First-principles data

r2SCAN gives a Zn atom (bonded to 5 O at 1.95 to 2.18 Å) in a-InGaZnO (In:Ga:Zn = 2:1:2) (defect-free, melt-quenched sample 2) (remark: such values missed their lab check; a learned potential made the glass) a ⁶⁷Zn quadrupole coupling C_Q (eQV_zz/h) of 6.5 MHz and an electric field gradient asymmetry parameter of 0.58.

rev-vdW-DF2 gives *CHCHCHCCHCHC + *O → *CCHCHCCHCHC + *OH on Rh(211) a r(C···H) of the scissile bond in the transition structure of 1.34 Å, a H-O bond length in the transition state (forming bond) of 1.25 Å, a magnitude of the imaginary vibrational wavenumber at the saddle point, slab kept rigid of 1373 cm^-1, a total net Bader charge of the adsorbed species in the TS geometry of -1.38 e and a zero-point energy correction to the forward activation energy of -0.11 eV.

HISS predicts that the $\mathrm{Zn_{Si}}$-$\mathrm{C_{Si}}$ associate in Si (silicon) (total magnetic moment 1 μB for q = -1 and 0 μB for q = -2) (remark: from an extrapolated curve; such barriers missed their lab check, and real ones can be far lower) has a classical h⁺ capture barrier (CCD curve crossing, q$_{initial}$ = -2) of 1.02 eV.

LAK on r2SCAN geometries predicts that an O atom (bonded to 2 In and 2 Zn at 2.04 to 2.21 Å) in a-InGaZnO (In:Ga:Zn = 2:1:1) (defect-free, melt-quenched sample 6) (remark: such values missed their lab check; a learned potential made the glass; the sign means little, as η is near 1) has an oxygen-17 quadrupolar coupling C_Q of 1.00 MHz.

r2SCAN+rVV10 gives SF$_{4}$ on clean Ru(0001) (molecular adsorbate, areal density 0.99 nm⁻²) (remark: this method missed its lab check; at best metastable, as a reacted form is lower in r2SCAN+rVV10) a binding energy to the surface (negative if bound) of -1.68 eV.

r2SCAN+rVV10 gives the reaction O-SiH3* + N2O → O-SiH2(OH)* + N2 (oxidant's insertion; following O-H* + SiH3(NiPr2) → O-SiH3* + HNiPr2; the grafted Si is bonded to one O of the surface) on SiO$_{2}$(101) surface (α-cristobalite) bearing 4.9 OH/nm² as single silanols (slab model with a 1.63 nm² lateral cell) a q$_{B}$(reacting Si, TS) of 2.90 e, a q$_{B}$(reacting H, TS) of -0.39 e, a q$_{B}$(reacting N, TS) of 0.06 e and a q$_{B}$(reacting O, TS) of -0.51 e.

HSE06 on r2SCAN geometries predicts that C-site vacancy at the core of the Si-core basal 30° partial (Shockley type) in SiC (silicon carbide) (No. 186) (4H polytype, Burgers vector 1/3⟨1-100⟩, line along ⟨11-20⟩, glide plane (0001), core structure: glide set, with its core atoms paired along the line, one defect per 12.3 Å of line) (remark: not checked against measurements) has a charge transition level ε(+1/0) in the bulk, relative to the VBM of 1.73 eV, a charge transition level ε(0/-1) in the bulk, relative to the VBM of 2.73 eV and a charge transition level ε(-1/-2) in the bulk, relative to the VBM of 2.74 eV.

PBE0-D3(BJ)//ωB97X-D3(BJ) predicts that gaseous InH3(PMe3) (name: trihydrido(trimethylphosphine)indium) (remark: not checked against measurements; the ion is at best metastable) has an anion vertical detachment energy (anion consists of loosely bound fragments) of 1.45 eV.

PBEsol (partly with r2SCAN force constants) + T-matrix and Boltzmann transport predicts that the point defect $\mathrm{Er_{Ga}}$ in ZnInGaO$_{4}$ (indium gallium zinc oxide) (No. 160) (ordered structural model, uncharged defect, orientation-averaged) (remark: the same calculation in r2SCAN missed its lab check; the real, disordered material conducts heat much less well) has a defect concentration for a 10% reduction in lattice thermal conductivity at room temperature of 4.2e+19 cm^-3.

r2SCAN+rVV10 gives one HCl molecule in P-doped amorphous SiO2 (PSG) with eight Si atoms for every P atom (simulation cell Si$_{32}$P$_{4}$O$_{74}$) (at the saddle point of the bottleneck found in one amorphous cell, encircled by 8 Si, 2 P and 10 O atoms, centered 2.03 Å from the closest unperturbed network atom, H and O making the closest contact at 1.36 Å) (remark: the glass is a bond-switching model; for the intact gas, which may also react with the glass) an ω$_{harm}$ of the guest (highest mode, fixed host) of 1470 cm^-1, a 2nd highest harmonic vibrational wavenumber of the guest in the rigid glass of 1010 cm^-1, a 3rd highest harmonic vibrational wavenumber of the guest in the rigid glass of 790 cm^-1, an ω$_{harm}$ of the guest (4th highest mode, fixed host) of 240 cm^-1 and an ω$_{harm}$ of the guest (5th highest mode, fixed host) of 210 cm^-1.

PBEsol gives Sb on Co's site in fluorite-type CoSi2 (Fm-3m) (remark: not checked against measurements) a ΔE^f (hydrostatic, ΔV/V$_{0}$ = -1.5%) of 382 meV, a ΔE^f (hydrostatic, ΔV/V$_{0}$ = +1.5%) of -372 meV, a change in defect formation energy at -2% biaxial strain in the (001) plane of 390 meV, a change in defect formation energy at +2% biaxial strain in the (001) plane of -412 meV, a formation energy relative to the unstrained crystal at -1% strain under [100] uniaxial stress of 58 meV and a formation energy relative to the unstrained crystal at +1% strain under [100] uniaxial stress of -62 meV.

ωB97M-V//PBE0-D3(BJ) gives the gas-phase reaction CF2CCHC(CF2)OH → CF2CCCCF2 + H2O (remark: this method missed its lab check on main-group barriers) an Eyring activation enthalpy at 298 K (single step) of 336.3 kJ mol⁻¹.